DFT results

## Mo segregated at the fcc Ir Σ5 (210)[001] symmetric tilt GB, substituting for Ir, 3.03 solute atoms per nm²
DFT-r2SCAN results
shortest Mo-Ir distance: 2.58 Å
Bader charge of the Mo solute: 1.22 e
expansion normal to the boundary, relative to the clean one: 0.01 Å